Formula; Symmetry; System; Functional; Remark; Result
Si6C5Ge; P1; As substituting for Ge, 1 in 4; PBEsol; -; substitution energy -0.11 eV
Pb2CGe (11-20) surface; R3m, #160; 8.2 Å thick film; MACE-MPA-0 (machine-learned potential); doubtful: the cells may differ in a second way, such as a distortion that only some of them made, so their differences needn't come from the stated change; surface energy -0.01 J/m2
Si5C (100) surface; Imm2, #44; 5.3 Å thick film; WC; doubtful: it includes the strain energy of another functional's geometry; surface energy 1.58 J/m2
ordered In0.5Al0.5S0.5Se0.5; -; two-dimensional (2D) nanosheet; LDA; doubtful; ionization potential 5.83 eV
AlBNSb (11-20) surface; P3m1, #156; 5.1 Å thick film; PBEsol; -; surface energy 0.58 J/m2
Ga2AlInO6; Cm; -; HSE06@PBE; -; computed band gap 3.81 eV
Na4Li2ZnGa2; Cm, #8; -; PET-OMat-S (machine-learned potential); -; formation energy -0.03 eV/atom
rutile germanium dioxide (110) surface; -; 12.5 Å thick film; PBE; -; electron affinity 6.14 eV
magnesium iodide; -; Cu-on-Mg substitution (Cu_Mg) in a sheet, on 1 of 12 sublattice sites; r2SCAN; -; work function 6.05 eV
LiGa3 (111) surface; Pm-3m, #221; 4.6 Å thick film; PBEsol; -; work function 4.06 eV
VNiSi; F-43m, #216; neutral Ni self-interstitial (Ni_i), supercell of 24 atoms; PBEsol; -; largest shift of a host atom 0.108 Å
Na4TiP2O9; Cmme; -; PBE; -; "computed widest gap near the Fermi level 2.830 eV; computed gap between filled and empty levels 2.830 eV"
ordered Hf0.5Zr0.25Ti0.25S2; -; two-dimensional (2D) nanosheet; r2SCAN; -; electron affinity 5.47 eV
TaSiC2; P3m1; neutral Si-on-C antisite (site 5 of 6), 36-atom cell, from the pure elements; PET-MAD-S 1.6 (machine-learned potential); -; formation energy 3.29 eV
RuNiSi2 (001) surface; P2_1, #4; 9.1 Å thick film; PBEsol; -; work function 4.45 eV
B12AsP; R3m, #160; neutral As on the P site (As_P), 56-atom supercell, referenced to the pure elements; PBEsol; -; formation energy 0.86 eV